Computed values

According to HSE06, a germanium substitutional on gallium (GeGa) in Zr5Ga2C3 [C2/m, #12] (substitution level 1/6) has a density of states N(E) averaged over approximately EF ± 0.4 eV of 0.231 states/eV per atom. At the PET-OMat-S (machine-learned potential) level, KAuCdS2 [P2/c, #13] shows a G_VRH of 8.20 GPa, a VRH Young's modulus of 21.54 GPa, a νH of 0.313, an isotropic aggregate VP of 2.461 km s⁻¹, a speed of sound (shear waves, polycrystal) of 1.284 km s⁻¹ and a Debye characteristic temperature from elastic data of 141.6 K. According to PBEsol, a neutral vacancy on the hafnium sublattice (VHf) in HfPo [P6_3/mmc, #194] (Hf-rich environment, 36 atoms per supercell) has a ΔEf of -1.24 eV. At the HISS level, V3Cu [Cmmm] shows a density of states N(E) averaged over approximately EF ± 0.2 eV of 0.641 states/eV per atom and a mean Fermi velocity ⟨vF⟩ of 4.569 10⁵ m/s.